According to PBEsol on r2SCAN+rVV10 geometries, an anatase TiO2 supercell of 16 formula units containing 3 substitutional Ga (Ti site) and 1 interstitial Ga (stress-free P1 structure, lowest-energy arrangement identified, parent anatase axes, a ≤ b) (remark: this method missed its lab check) has a high-frequency dielectric constant along a of 6.10, a high-frequency dielectric constant along b of 6.14 and an optical dielectric constant along the c axis of 5.72.

According to HISS, Cr_{Ga} in beta-gallium oxide [#12] (Ga site, CN = 6 (O), d_avg = 2.00 Å, M = 1 μB (q = +2), 2 μB (q = +1), metastable at q = +2) (remark: may be a broken-symmetry spin state; the carrier changes its orbital on the way; from an extrapolated curve; such barriers missed their lab check, and real ones can be far lower) has a ΔE_b for electron capture, q = +2 (classical, from potential energy curves along the configuration coordinate) of 1.70 eV.

According to LAK ΔSCF on r2SCAN geometries, an O atom (neighbours Zn at 1.95 Å (which has 3 O), Zn at 1.95 Å (4 O), Zn at 2.09 Å (5 O), In at 2.10 Å (5 O); 2.7 Å from the defect) at an O vacancy holding two H (charge 0; as two H on metals; the missing O was bonded to 1 In, 1 Ga and 1 Zn; nearest metals Zn at 2.1 Å, In at 2.1 Å, Zn at 2.7 Å, Ga at 3.0 Å and Ga at 3.1 Å) in non-crystalline InGaZnO4 formed by cooling at 3 kelvin per picosecond (remark: not checked against measurements; a learned potential made the glass) has an O 1s binding energy relative to the average for oxygen in the defect-free film of -0.62 eV.

According to PBEsol (partly with r2SCAN force constants) + T-matrix and Boltzmann transport, Er on Al's site in wurtzite AlN [P63mc] (neutral, 1e20 defects/cm³, averaged over directions) (remark: the same calculation in r2SCAN missed its lab check) has a decrease in the lattice contribution to the thermal conductivity at 300 K of 66 % and an additional thermal resistivity at 300 K of 6.3 m K/kW.

At the HSE06 on r2SCAN geometries level, an O atom (bonded to 1 In, 1 Ga and 1 Zn; to 2 Ga and 1 Zn without the defect; 2.63 Å from the defect) at interstitial H (charge -1; as H on metal; nearest metals Zn at 1.7 Å, Ga at 1.9 Å, Zn at 2.6 Å, Ga at 2.9 Å and In at 3.0 Å) in amorphous oxide with a metal composition of In:Ga:Zn = 1:2:1 (remark: such values missed their lab check; a learned potential made the glass; usually not the lowest form at this charge; includes a lasting rearrangement of the glass) shows a ¹⁷O C_Q of -4.14 MHz.

According to B2GP-PLYP-D3(BJ)//ωB97X-D3(BJ), the gas-phase dissociation SnMe3(NCO) → SnMe3 + NCO (remark: not checked against measurements) has a dissociation energy at 0 K of 4.33 eV.

According to DFT-r2SCAN, an In atom (with a share of the trapped electrons; neighbours O at 2.07, 2.21, 2.24 and 2.33 Å; nearest metal In at 2.84 Å; 2.47 Å from the defect) at interstitial H (charge -1; as a hydroxyl; nearest metals In at 2.4 Å, In at 2.5 Å, In at 2.8 Å, In at 2.9 Å and In at 2.9 Å) in amorphous In-Ga-Zn oxide (In:Ga:Zn = 4:1:1) (remark: such values missed their lab check, which had only other elements; a learned potential made the glass; it may ionize in a larger cell; metals trap two of the electrons, and in HSE06 such forms are almost never as stable as charge +1; includes a lasting rearrangement of the glass) has a ¹¹⁵In C_Q of -136 MHz and a η (EFG) of 0.86.

According to r2SCAN + spin-orbit coupling + Boltzmann transport with a constant relaxation time, Ag2Te2O7 [Imma] (r2SCAN structure, axes a < c < b) (remark: the same calculation in r2SCAN missed its lab check on Hall coefficients for a constant mean free path; its Fermi surface is small, so slight doping could change this greatly; it has a gap, or nearly one, in some functional, so may be no metal; so anisotropic that a polycrystal's value can lie far from the mean) has an ordinary low-field Hall coefficient R_H for B ∥ a at 295 K (negative for electrons) of -475 ×10⁻¹⁰ m³/C, an ordinary R_H (B ∥ b, B → 0, 295 K) of -446 ×10⁻¹⁰ m³/C, a low-field ordinary R_H (295 K, H ∥ c) of -390 ×10⁻¹⁰ m³/C and an orientationally averaged weak-field ordinary Hall coefficient at 295 K of -437 ×10⁻¹⁰ m³/C.

At the RPBE//rev-vdW-DF2 level, the decomposition of surface-bound CH3CH2CH2CH2 to surface-bound CH3CH2CH2CH and hydrogen adatom on Mo(110) (remark: not checked against measurements) shows a reaction energy for separately adsorbed reactants and products of -0.28 eV.

At the LAK on r2SCAN geometries level, a Ga atom (bonded to 4 O; 3.62 Å from the defect) at interstitial H (charge -1; as a hydroxyl; nearest metals In at 2.4 Å, In at 2.5 Å, In at 2.6 Å, Ga at 2.9 Å and In at 2.9 Å) in amorphous In-Ga-O with In:Ga = 3:1 (remark: such values missed their lab check; a learned potential made the glass; it may ionize in a larger cell; metals trap two of the electrons, and in HSE06 such forms are almost never as stable as charge +1) shows a NQCC C_Q for Ga-71 of 23.0 MHz.

According to LAK on r2SCAN geometries, an In atom (bonded to 6 O; 2.51 Å from the defect) at interstitial H (charge -1; as H on metal; nearest metals In at 1.8 Å, In at 2.0 Å, In at 2.5 Å, In at 3.3 Å and In at 3.7 Å) in am-In2O3 (remark: such values missed their lab check, which had only other elements; a learned potential made the glass; usually not the lowest form at this charge; the sign means little, as η is near 1) has a ¹¹⁵In C_Q of -201 MHz.

At the HSE06 + Boltzmann transport with a constant mean free path level, face-centered cubic iridium (relaxed using the r2SCAN functional) (remark: not checked against measurements) shows a transverse Lorentz-force magnetoresistance Δρ/ρ (mean over three axes, B × MFP = 100 T nm) of 0.37 %, a transverse Lorentz-force magnetoresistance Δρ/ρ (mean over three axes, B × MFP = 1000 T nm) of 15 %, a three-axis-averaged longitudinal orbital magnetoresistance at Bλ = 100 T·nm of 0.15 % and a three-axis-averaged longitudinal orbital magnetoresistance at Bλ = 1000 T·nm of 5.9 %.

At the B2GP-PLYP-D3(BJ)//ωB97X-D3(BJ) level, the reaction RhH(CO)3(g) + e⁻ → Rh(CO)3(g) + H⁻(g) (remark: not checked against measurements) shows a thermochemical threshold at 0 K of 2.45 eV.

At the ωB97M-V//ωB97X-D3(BJ) level, the gas-phase protolysis TiBr4 + HI → TiBr3I + HBr (remark: this method missed its lab check on transition metals' reaction enthalpies) shows an enthalpy change of the reaction at 298 K of 13.1 kJ/mol, a Gibbs free energy of the products relative to the reactants at 100 °C and 1 bar of 9.7 kJ/mol, a Gibbs free energy of the products relative to the reactants at 200 °C and 1 bar of 8.9 kJ/mol, a Gibbs free energy of the products relative to the reactants at 300 °C and 1 bar of 8.1 kJ/mol and a Gibbs free energy of the products relative to the reactants at 400 °C and 1 bar of 7.4 kJ/mol.

At the r2SCAN+rVV10 level, the reaction RhCl2(PMe3)* + PMe3(g) → RhCl2(PMe3)2* at the added Rh atom (originally bonded to 3 Rh) on Rh(111) with an adatom (A = 1.55 nm² per surface cell) (remark: not checked against measurements; a state may be metastable; its electronic state is in doubt; r2SCAN+rVV10's magnetism here may be an artefact) shows an energy change on ligand uptake of -1.86 eV.

According to LAK + Landauer transport, an interstitial O atom at the asymmetric 53° (12 -10 -2 3)/(-4 -6 10 13) GB in hcp Ru (site 65 of 161, sorted from most to least stable with an ML potential, 0.77 solute atoms nm⁻²) (remark: the same calculation in r2SCAN missed its lab check on pure metals' clean boundaries) has a solute-induced increase in specific grain boundary resistance of 0.069 fΩ m², a RA of 0.864 fΩ m², an average reflection probability of electrons arriving from the (12 -10 -2 3) grain of 54.4 %, an average reflection probability of electrons arriving from the (-4 -6 10 13) grain of 61.3 % and a G/A (Landauer) of 0.6696 ×10¹⁵ S/m².